Na2Te2O5(001) surface (C2/c, monoclinic), O termination above Te, Na, 2 O, O, Te, Na, 2 O, Na, Te, O, 2 O, Na, Te, O and TeO by r2SCAN -> surface formation energy 0.28 J m-2
α-FeP4 (P21/c), (001) surface, ending in half a plane of P over P, 2 P and Fe by r2SCAN -> surface formation energy 1.70 J m-2
Sr2CoWO6(1-10) surface (P-1, triclinic), half a layer of Co termination above SrO2 by r²SCAN+U -> surface formation energy 1.18 J m-2
BaCaMgF6(10-10) surface (P-31c, trigonal), Mg (out of CaMg) termination above 2 F, 2 F, Ca (out of CaMg) and 2 F by r2SCAN -> surface formation energy 0.69 J m-2
CsCN5(011) surface (P21/c, monoclinic), N termination above CsN by r2SCAN -> surface formation energy 0.17 J m-2
HfZrO4(111) surface (P-1, triclinic), O termination above O and O by r2SCAN -> surface formation energy 1.21 J m-2
Sr2P2S6(010) surface (P21/c, monoclinic), S termination above S by r2SCAN -> surface formation energy 0.38 J m-2
TiP2(210) surface (Pnma, orthorhombic), Ti termination above P by r2SCAN -> surface formation energy 1.10 J m-2
marcasite FeTe2(101) surface, Te termination above Fe by r2SCAN -> surface formation energy 0.66 J m-2
Ti2GeN(10-11) surface (P63/mmc, hexagonal), half a layer of N termination above Ge by r2SCAN -> surface formation energy 1.69 J m-2
K2NaInSb2 (Cmce), (010) surface, ending in K over Sb by r²SCAN+rVV10 -> surface formation energy 0.22 J m-2
Ba5Ta4O15(10-10) surface (P-3m1, trigonal), half a layer of O termination above Ba2TaO2 by r2SCAN -> surface formation energy 1.06 J m-2
TcSbO2F8 (P21/c), (10-1) surface, ending in O (out of OF2) over O, F (out of OF2), Tc (out of TcF), 2 F, F, 2 F, F (out of TcF), OF (out of OF2), Sb, O, Sb, 2 F (out of OF2) and TcF by r²SCAN+rVV10 -> surface formation energy 0.22 J m-2
AgBiP2S6(101) surface (P-1, triclinic), AgS2 termination above Bi by r²SCAN+rVV10 -> surface formation energy 0.34 J m-2
body-centered cubic V(211) surface, half a layer of V termination above V by r2SCAN -> surface formation energy 2.89 J m-2; vs measured: V (bcc, Im-3m): mean surface energy 2.5 J/m²
perovskite SmTiO3(100) surface, 2 O termination above Sm by r²SCAN+U -> surface formation energy 1.35 J m-2
CrO2F2(100) surface (P21/c, monoclinic), F termination above F and Cr by r²SCAN+rVV10 -> surface formation energy 0.14 J m-2
Hf2NiP (P21/m), (100) surface, ending in P over Hf by r2SCAN -> surface formation energy 2.14 J m-2
W2N(0001) surface (P63/mmc, hexagonal), half a layer of N termination above W by r2SCAN -> surface formation energy 2.47 J m-2
Sc2SbTe (P4/mmm), (100) surface, ending in half a plane of ScSb over ScTe by r²SCAN+rVV10 -> surface formation energy 0.91 J m-2
Ge2Se3(01-15) surface (R-3m, rhombohedral), half a layer of Ge2Se termination above Se by r²SCAN+rVV10 -> surface formation energy 0.41 J m-2
ThAl3(10-11) surface (P63/mmc, hexagonal), 2 Al termination above Th by r2SCAN -> surface formation energy 1.32 J m-2
AgBiZrS4 (Imma), (011) surface, ending in half a plane of Bi over Ag by r2SCAN -> surface formation energy 0.31 J m-2
ErNi2B2(11-1) surface (C2/c, monoclinic), Er termination above Ni by r2SCAN -> surface formation energy 1.90 J m-2
ilmenite-type ZnGeO3(10-11) surface (R-3, rhombohedral), O termination above Ge by r2SCAN -> surface formation energy 1.36 J m-2
GdZnIn(10-10) surface (P63/mmc, hexagonal), half a layer of Gd termination above ZnIn by r2SCAN -> surface formation energy 1.48 J m-2
In2CrTiF8(-111) surface (P-1, triclinic), F termination above F and F by r²SCAN+U+rVV10 -> surface formation energy 0.52 J m-2
SrMgSi(001) surface (Pnma, orthorhombic), Sr termination above Si by r2SCAN -> surface formation energy 0.80 J m-2
SrCaPt(100) surface (Pnma, orthorhombic), Sr termination above Ca by r2SCAN -> surface formation energy 0.66 J m-2
L12 Ag3In(110) surface, half a layer of AgIn termination above 2 Ag by r2SCAN -> surface formation energy 0.91 J m-2
Mn2VAl(110) surface (Fm-3m, cubic), Mn2VAl termination above Mn2VAl by r2SCAN -> surface formation energy 1.94 J m-2
SmRh2B2C(101) surface (I4/mmm, tetragonal), half a layer of Sm termination above Rh by r2SCAN -> surface formation energy 2.06 J m-2